First-principles data

Within r2SCAN molecular dynamics, the recoil ejection of F from the surface of initially bare cubic TaN(100), then modified (added F: 10.4 per nm²) (kick along the outward normal to the F atom, which has 1 F-Ta bond to the surface and is outermost, 0.77 nm² cell at 0 K) (remark: not checked against measurements; r2SCAN probably overstates the slab's magnetism; from the kinematics of one elastic head-on hit from behind, so not a sputtering threshold) is found to have a minimum He projectile energy E_min for the threshold recoil of 10.4 eV, a minimum Ne projectile energy E_min for the threshold recoil of 5.97 eV, a minimum Ar projectile energy E_min for the threshold recoil of 6.83 eV, a minimum Kr projectile energy E_min for the threshold recoil of 9.90 eV, a minimum Xe projectile energy E_min for the threshold recoil of 13.5 eV and a knock-on threshold (incident electron energy) of 49.3 keV. Within r2SCAN molecular dynamics, the recoil ejection of Br from the surface of initially bare Si(100), with buckled dimers (p(2×2)), then modified (added Br: 8.5 per nm²) (kick along the outward normal to the Br atom, which has 1 Br-Si bond to the surface and is outermost, 1.18 nm² cell at 0 K) (remark: this method missed its lab check on differences between elements' cohesive energies; from the kinematics of one elastic head-on hit from behind, so not a sputtering threshold) is found to have a minimum He projectile energy E_min for the threshold recoil of 19.7 eV, a minimum Ne projectile energy E_min for the threshold recoil of 5.56 eV, a minimum Ar projectile energy E_min for the threshold recoil of 4.03 eV, a minimum Kr projectile energy E_min for the threshold recoil of 3.58 eV, a minimum Xe projectile energy E_min for the threshold recoil of 3.81 eV and a knock-on threshold (incident electron energy) of 117 keV. The recoil ejection of Ru from the surface of (0001) surface of ruthenium, initially bare, with 7.9 oxygen atoms added per square nanometer (kick along the outward normal to the Ru atom, which has 9 Ru-Ru and 2 Ru-O bonds to the surface and lies 1.16 Å below the highest atom, 0.76 nm² cell at 0 K) was studied in r2SCAN molecular dynamics (remark: this method missed its lab check on differences between elements' cohesive energies; it probably has to squeeze past another atom; from the kinematics of one elastic head-on hit from behind, so not a sputtering threshold), where its minimum He projectile energy E_min for the threshold recoil equals 74.4 eV, its minimum Ne projectile energy E_min for the threshold recoil equals 19.7 eV, its minimum Ar projectile energy E_min for the threshold recoil equals 13.4 eV, its minimum Kr projectile energy E_min for the threshold recoil equals 11.0 eV, its minimum Xe projectile energy E_min for the threshold recoil equals 11.1 eV and its knock-on threshold (incident electron energy) equals 369 keV. Within r2SCAN molecular dynamics, the recoil ejection of Hf from the surface of (001) face of monoclinic HfO2, reconstructed while bare and then modified by replacing O with 2 F at 2.8 per nm² (kick along the outward normal to the Hf atom, which has 4 Hf-O and 2 Hf-F bonds to the surface and lies 1.21 Å below the highest atom, 1.06 nm² cell at 0 K) (remark: not checked against measurements; may be off, as the trajectory didn't conserve energy well; it passes close to another atom; from the kinematics of one elastic head-on hit from behind, so not a sputtering threshold) is found to have a minimum He projectile energy E_min for the threshold recoil of 197 eV, a minimum Ne projectile energy E_min for the threshold recoil of 46.2 eV, a minimum Ar projectile energy E_min for the threshold recoil of 28.2 eV, a minimum Kr projectile energy E_min for the threshold recoil of 19.4 eV, a minimum Xe projectile energy E_min for the threshold recoil of 17.3 eV and a knock-on threshold (incident electron energy) of 779 keV. Within r2SCAN molecular dynamics, the recoil ejection of F from the surface of fluorinated anatase TiO2(101), with 5.2 terminal F and 5.2 bridging F per nm² (kick along the outward normal to the F atom, which has 1 F-Ti bond to the surface and is outermost, 1.16 nm² cell at 0 K) (remark: not checked against measurements; from the kinematics of one elastic head-on hit from behind, so not a sputtering threshold) is found to have a minimum He projectile energy E_min for the threshold recoil of 10.7 eV, a minimum Ne projectile energy E_min for the threshold recoil of 6.15 eV, a minimum Ar projectile energy E_min for the threshold recoil of 7.03 eV, a minimum Kr projectile energy E_min for the threshold recoil of 10.2 eV, a minimum Xe projectile energy E_min for the threshold recoil of 13.9 eV and a knock-on threshold (incident electron energy) of 50.7 keV. Within r2SCAN molecular dynamics, the recoil ejection of Mg from the surface of F-modified MgO(100) (O → 2 F, 5.7 per nm²), initially bare (kick along the outward normal to the Mg atom, which has 3 Mg-O and 2 Mg-F bonds to the surface and lies 2.27 Å below the highest atom, 1.41 nm² cell at 0 K) (remark: not checked against measurements; from the kinematics of one elastic head-on hit from behind, so not a sputtering threshold) is found to have a minimum He projectile energy E_min for the threshold recoil of 27.9 eV, a minimum Ne projectile energy E_min for the threshold recoil of 13.7 eV, a minimum Ar projectile energy E_min for the threshold recoil of 14.4 eV, a minimum Kr projectile energy E_min for the threshold recoil of 19.4 eV, a minimum Xe projectile energy E_min for the threshold recoil of 25.7 eV and a knock-on threshold (incident electron energy) of 133 keV. Within r2SCAN molecular dynamics, the recoil ejection of As from the surface of clean GaAs(110) surface after addition of 3.0 Cl/nm² (kick along the outward normal to the As atom, which has 2 As-Ga and 1 As-As bonds to the surface and lies 0.50 Å below the highest atom, 1.35 nm² cell at 0 K) (remark: not checked against measurements; from the kinematics of one elastic head-on hit from behind, so not a sputtering threshold) is found to have a minimum He projectile energy E_min for the threshold recoil of 32.0 eV, a minimum Ne projectile energy E_min for the threshold recoil of 9.23 eV, a minimum Ar projectile energy E_min for the threshold recoil of 6.80 eV, a minimum Kr projectile energy E_min for the threshold recoil of 6.19 eV, a minimum Xe projectile energy E_min for the threshold recoil of 6.67 eV and a knock-on threshold (incident electron energy) of 179 keV. Within r2SCAN molecular dynamics, the recoil ejection of F from the surface of initially bare Ge(100), with buckled dimers (p(2×2)), then modified (added F: 3.1 per nm²) (kick along the outward normal to the F atom, which has 1 F-Ge bond to the surface and is outermost, 1.28 nm² cell at 0 K) (remark: this method missed its lab check on differences between elements' cohesive energies; from the kinematics of one elastic head-on hit from behind, so not a sputtering threshold) is found to have a minimum He projectile energy E_min for the threshold recoil of 8.81 eV, a minimum Ne projectile energy E_min for the threshold recoil of 5.07 eV, a minimum Ar projectile energy E_min for the threshold recoil of 5.80 eV, a minimum Kr projectile energy E_min for the threshold recoil of 8.41 eV, a minimum Xe projectile energy E_min for the threshold recoil of 11.5 eV and a knock-on threshold (incident electron energy) of 42.1 keV. The recoil ejection of Si from the surface of reconstructed amorphous SiO2 with OH (kick along the outward normal to the Si atom and not to its ligands, which has 4 Si-O bonds to the surface or its ligands and lies 2.57 Å below the highest atom, 1.45 nm² cell at 0 K) was studied in r2SCAN molecular dynamics (remark: not checked against measurements; it passes close to another atom; a learned potential made the glass; from the kinematics of one elastic head-on hit from behind, so not a sputtering threshold), where its minimum He projectile energy E_min for the threshold recoil equals 67.0 eV, its minimum Ne projectile energy E_min for the threshold recoil equals 30.1 eV, its minimum Ar projectile energy E_min for the threshold recoil equals 30.2 eV, its minimum Kr projectile energy E_min for the threshold recoil equals 38.9 eV, its minimum Xe projectile energy E_min for the threshold recoil equals 50.4 eV and its knock-on threshold (incident electron energy) equals 291 keV. The recoil ejection of Br from the surface of (110) surface of copper, initially bare, with 8.4 bromine atoms added per square nanometer (kick along the outward normal to the Br atom, which has 2 Br-Cu bonds to the surface and is outermost, 0.72 nm² cell at 0 K) was studied in r2SCAN molecular dynamics (remark: this method missed its lab check on differences between elements' cohesive energies; may be off, as the trajectory didn't conserve energy well; the fragment may still share charge with the slab where its flight was stopped; from the kinematics of one elastic head-on hit from behind, so not a sputtering threshold), where its minimum He projectile energy E_min for the threshold recoil equals 18.0 eV, its minimum Ne projectile energy E_min for the threshold recoil equals 5.09 eV, its minimum Ar projectile energy E_min for the threshold recoil equals 3.69 eV, its minimum Kr projectile energy E_min for the threshold recoil equals 3.28 eV, its minimum Xe projectile energy E_min for the threshold recoil equals 3.48 eV and its knock-on threshold (incident electron energy) equals 108 keV.